Calculated properties

Formula & Symmetry & System & Method & Remark & VBM depth below vacuum [eV] \\
\hline
byströmite (magnesium antimonate) & - & (101) slab, top layer half a layer of O, then half a layer of Mg, half a layer of O and O, from the bulk band edges & HSE06 & - & 8.6 \\
C6H4AgN5 & P-1 & (011) slab, top layer H, then CH, CH, C and CN, from the bulk band edges & HSE06 & - & 6.1 \\
Bi6TeO12 & R-3 & (11-20) slab, top layer Bi, then O and O, from the bulk band edges & HSE06 & - & 5.6 \\
CoO2 (cobalt(IV) oxide) & C2/m & (001) slab, top layer O, then Co, from the bulk band edges & r2SCAN+U+rVV10 & - & 8.5 \\
BaCaV2O7 & Pnma & (101) surface, ending in half a plane of O over O, VO, O, BaVO2, half a plane of O and O, from the bulk band edges & HSE06 & - & 9.2 \\
LiBa2GaS4 & P21/m & (001) surface, ending in Ba over S, from the bulk band edges & HSE06 & - & 4.6 \\
NiSeO3 (nickel(II) selenite) & Pnma & (110) slab, top layer half a layer of Se2O2, then O, from the bulk band edges & r2SCAN+U & - & 6.9 \\
half-Heusler LiAlSi & - & (311) slab, top layer half a layer of Li, then Si, from the bulk band edges & HSE06 & - & 4.3 \\
NaLiCO3 & P1 & (010) surface, ending in Na over O, from the bulk band edges & r2SCAN & - & 4.9 \\
ZnBeSe2 & P-4m2 & (100) slab, top layer BeSe, then ZnSe, from the bulk band edges & r2SCAN & - & 6.0 \\
Ruddlesden–Popper NaPrTiO4 & - & (101) slab, top layer O (out of TiO), then Ti (out of TiO) and 2 O, from the bulk band edges & HSE06 & 4f levels left out & 6.2 \\
In2TeS4 & I4/m & (110) slab, top layer half a layer of Te, then S, from the bulk band edges & HSE06 & - & 6.1 \\
Y2WO6 (yttrium oxytungstate) & P212121 & (001) slab, top layer O, then O, from the bulk band edges & r2SCAN & - & 8.1 \\
FeF3 & Pm-3m & (100) surface, ending in half a plane of F over FeF2, from the bulk band edges & HSE06 & - & 11.8 \\
double perovskite Ca2CoTeO6 & - & (010) slab, top layer O, then O, from the bulk band edges & HSE06 & - & 7.2 \\
BaVOF4 & Fdd2 & (110) slab, top layer OF, then F, from the bulk band edges & r2SCAN+U & - & 6.3 \\
GaAlP2 & I-42d & (110) surface, ending in GaAlP2 over GaAlP2, from the bulk band edges & HSE06 & - & 6.0 \\
Ag2HgSnSe3S & Cm & (110) surface, ending in half a plane of Hg over Se, from the bulk band edges & HSE06 & - & 5.7 \\
Ni2Ge(BO3)2 & R-3 & (0001) slab, top layer half a layer of Ge, then BO3, from the bulk band edges & HSE06 & - & 6.1 \\
Rh2O3(II)-type aluminum(III) oxide & - & (101) slab, top layer O, then Al, from the bulk band edges & r2SCAN & - & 7.7 \\
matsubaraite (Sr4Ti5Si4O22) & C2/m & (001) slab, top layer 2 O, then Ti4O4, from the bulk band edges & HSE06 & - & 9.3 \\
C12H10Cl3N2Sb & P-1 & (1-10) slab, top layer H, then Cl, from the bulk band edges & HSE06 & - & 6.2 \\
Sc2Te3 (scandium sesquitelluride) & Immm & (010) slab, top layer Sc2Te3, then Sc2Te3, from the bulk band edges & r2SCAN+rVV10 & - & 4.8 \\
beta-SbO2 & C2/c & (111) surface, ending in O over O, O and SbO, from the bulk band edges & HSE06 & - & 7.8 \\